{"compound": "clean (100) surface of TiN", "system": "full inhibitor layer of acetylacetone (enol) (bound by Hacac → C5H7O2* + ½ H2), supercell area 1.78 nm², surface density 3.4 molecules per nm²", "method": "optB88-vdW//r2SCAN+rVV10", "remark": "r2SCAN+rVV10 missed its lab check on layers' densities and losses; its electronic state is in doubt", "layer-averaged reaction energy per molecule [eV]": -2.25, "energy change on re-adsorption of the most loosely bound inhibitor molecule [eV]": -2.07}
{"compound": "bare W(110)", "system": "full inhibitor layer of butylphosphonic acid (bound by BuPO3H2 → PC4H10O3* + ½ H2), 1.48 nm² cell, 5.4 molecules per nm²", "method": "r2SCAN+rVV10", "remark": "this method missed its lab check on layers' densities and losses; its electronic state is in doubt", "layer-averaged reaction energy per molecule [eV]": -2.98, "energy change on re-adsorption of the most loosely bound inhibitor molecule [eV]": -2.58}
{"compound": "bare ruthenium(0001)", "system": "full inhibitor layer of CF3C2H4SH (bound by CF3C2H4SH → C3H4SF3* + ½ H2), supercell area 1.57 nm², surface density 5.7 molecules per nm²", "method": "optB88-vdW//r2SCAN+rVV10", "remark": "r2SCAN+rVV10 missed its lab check on layers' densities and losses", "layer-averaged reaction energy per molecule [eV]": -2.14, "energy change on re-adsorption of the most loosely bound inhibitor molecule [eV]": -1.92}
{"compound": "amorphous SiO2 with 4.1 OH/nm²", "system": "full inhibitor layer of phenol (bound by phenol + OH* → C6H5O* + H2O), supercell area 1.45 nm², surface density 4.1 molecules per nm²", "method": "r2SCAN+rVV10", "remark": "this method missed its lab check on layers' densities and losses; one patch of a glass that a learned potential made; the slab has a lower form; this layer may not form", "layer-averaged reaction energy per molecule [eV]": -0.08, "energy change on re-adsorption of the most loosely bound inhibitor molecule [eV]": 0.23}
{"compound": "bare copper(111)", "system": "full inhibitor layer of ethanethiol (bound by EtSH → C2H5S* + ½ H2), supercell area 1.48 nm², surface density 6.1 molecules per nm²", "method": "rev-vdW-DF2//r2SCAN+rVV10", "remark": "r2SCAN+rVV10 missed its lab check on layers' densities and losses", "layer-averaged reaction energy per molecule [eV]": -1.13, "energy change on re-adsorption of the most loosely bound inhibitor molecule [eV]": -1.22}
{"compound": "bare molybdenum(110)", "system": "full inhibitor layer of ethanol (bound by EtOH → C2H5O* + ½ H2), supercell area 1.54 nm², surface density 5.9 molecules per nm²", "method": "rev-vdW-DF2//r2SCAN+rVV10", "remark": "r2SCAN+rVV10 missed its lab check on layers' densities and losses", "layer-averaged reaction energy per molecule [eV]": -1.54, "energy change on re-adsorption of the most loosely bound inhibitor molecule [eV]": -0.89}
{"compound": "amorphous Si3N4 with surface densities of 4.3 NH2 and 4.3 NH per nm²", "system": "full inhibitor layer of imidazole (bound by imidazole → C3H3N2* + H*, opening a bond of the surface), supercell area 1.16 nm², surface density 1.7 molecules per nm²", "method": "optB88-vdW//r2SCAN+rVV10", "remark": "r2SCAN+rVV10 missed its lab check on layers' densities and losses; one more molecule would fit; one patch of a glass that a learned potential made; sensitive to the site; the slab has a lower form; this layer may not form", "layer-averaged reaction energy per molecule [eV]": -1.32, "energy change on re-adsorption of the most loosely bound inhibitor molecule [eV]": -1.32}
{"compound": "amorphous Al2O3 with 7.2 OH/nm²", "system": "full inhibitor layer of (dimethylamino)trimethylsilane (bound by SiMe3(NMe2) + H* → SiC3H9* + C2H7N), supercell area 1.11 nm², surface density 2.7 molecules per nm²", "method": "HSE06-D3(BJ)//r2SCAN+rVV10", "remark": "r2SCAN+rVV10 missed its lab check on layers' densities and losses; one patch of a glass that a learned potential made; the slab has a lower form", "layer-averaged reaction energy per molecule [eV]": -1.16, "energy change on re-adsorption of the most loosely bound inhibitor molecule [eV]": -1.17}
{"compound": "amorphous HfO2 with 6.7 OH/nm²", "system": "full inhibitor layer of CF3COOH (bound by CF3COOH + OH* → C2O2F3* + H2O), supercell area 1.19 nm², surface density 4.2 molecules per nm²", "method": "optB88-vdW//r2SCAN+rVV10", "remark": "r2SCAN+rVV10 missed its lab check on layers' densities and losses; one patch of a glass that a learned potential made", "layer-averaged reaction energy per molecule [eV]": -0.67, "energy change on re-adsorption of the most loosely bound inhibitor molecule [eV]": -0.19}